amorphous InGaZnO4 (cooled at 3 K/ps), Zn atom (bonded to 4 O; 2.42 Å from the defect) (the lower in coupling of 2 such) at interstitial H (charge +1; as a hydroxyl; nearest metals In at 2.3 Å, Zn at 2.4 Å, Zn at 2.4 Å, Ga at 2.7 Å and In at 2.8 Å)
functional: LAK on r²SCAN geometries
remark: such values missed their lab check; a learned potential made the glass; includes a lasting rearrangement of the glass; the sign means little, as η is near 1
⁶⁷Zn quadrupolar coupling constant C_Q: 22.6 MHz